1. HfZr₂S₆ (C2/m): HSE06+D3(BJ) directional harmonic mean hole mass ⟨1/m_h*⟩⁻¹ 0.591 m_e, Hill shear modulus 32.83 GPa, isotropic Young's modulus in the Voigt–Reuss–Hill (VRH) scheme 79.70 GPa, ν_H 0.214
2. KBa2SbO5 (Immm), on the lattice of KBa2BiO5: hybrid DFT (HSE06) calculated E_g 3.74 eV
3. RbLiGeF₆ (P312): DFT-PBEsol (remark: without LO-TO splitting) highest phonon wavenumber at q = 0 (without LO–TO splitting) 585 cm-1
4. RbCu2VS4 (Ama2), +6.75% shear strain between [100] and [010]: DFT (r2SCAN) energy relative to the unstrained structure 1.822 meV atom⁻¹, τ 0.394 GPa
5. CaTlSbBr₆ (P312): DFT-PBEsol average electronic part of the relative permittivity 4.341, mean long-wavelength refractive index 2.084
6. GeNb3C3Sn (Pmm2), +1.5% biaxial strain in the (001) plane: DFT (LDA) DOS within ~0.2 eV of E_F 0.512 states/eV per atom
7. Al₇N₃Sb₄ (R3): PET-OMat-S (machine-learned potential) (remark: without LO-TO splitting) highest phonon wavenumber at q = 0 (without LO–TO splitting) 550 cm-1
8. CuGeAsTe (R3m): vdW-DF-cx DOS within ~0.2 eV of E_F 0.288 states/eV per atom, mean magnitude of the group velocity on the Fermi surface 4.353 10⁵ m/s